Simulation summary

Formula & System & Functional & Remark & TS Ru···C distance (bond cleavage) [angstrom] & Magnitude of the TS imaginary frequency with the slab atoms held fixed [cm-1] & Total net Bader charge of the adsorbed species in the TS geometry [e] & ZPE(TS) − ZPE(reactant state) [eV] \\
\hline
reaction Ru(dmbd)(CO)3* → Ru(dmbd)(CO)2* + CO* on Ru(10-15) & dmbd: 2,3-dimethylbutadiene & rev-vdW-DF2 & it probably has a faster way to split & 2.47 & 170 & -1.35 & -0.08 \\